Calculated properties

1. LiAgUF8 (lithium silver uranium fluoride) [I-4m2]: HISS atomic volume 15.3 A^3/atom
2. Ti-Fe-Ni compound Ti4FeNi [Cmmm]: r²SCAN+rVV10 atomic volume 14.1 A^3/atom
3. Ag2AsAu2O8P3 [Pm]: r²SCAN+D3(BJ) atomic volume 15.1 A^3/atom
4. Ni-Ag-Bi compound NiAgBi2 [P-3m1]: r²SCAN atomic volume 22.6 A^3/atom
5. Y-Zr-Bi compound YZrBi [I4/mmm]: r²SCAN atomic volume 26.6 A^3/atom
6. Al5As2P2Sb [Imm2]: MACE-MPA-0 (machine-learned potential) atomic volume 23.2 A^3/atom
7. Cu4SiGeSe6 [Cm]: GGA-PBEsol atomic volume 20.9 A^3/atom
8. BrCs2I5K4 [Amm2]: HSE06 atomic volume 49.8 A^3/atom